Calculated properties

We ran r²SCAN on LaMnNiC2 (I-4m2) and found that its ρλ product along the least favorable axis is 16.4 ×10⁻¹⁶ Ω m².
We ran r²SCAN+U on Ba2CoRuO6 (I4/mmm) and found that its ρλ product along the least favorable axis is 66.7 ×10⁻¹⁶ Ω m².
When ScTi2Pt2In3 (Amm2) is calculated with r²SCAN, the ρλ product along the least favorable axis is 41.0 ×10⁻¹⁶ Ω m².
When SrCuSn2Se4 (Cmcm) is calculated with r²SCAN+rVV10, the ρλ product along the least favorable axis is 60.8 ×10⁻¹⁶ Ω m².
We ran r²SCAN on SmNiGe3 (Cmmm) and found that its ρλ product along the least favorable axis is 53.8 ×10⁻¹⁶ Ω m².
When Co3Pt (Pmmm) is calculated with r²SCAN, the ρλ product along the least favorable axis is 10.5 ×10⁻¹⁶ Ω m² and the charge-current spin polarization Pj is 44 %.
When La2Pt2In (P4/mbm) is calculated with r²SCAN, the ρλ product along the least favorable axis is 17.4 ×10⁻¹⁶ Ω m².
When La2Pt4Ge3P (Pm) is calculated with r²SCAN, the ρλ product along the least favorable axis is 24.3 ×10⁻¹⁶ Ω m².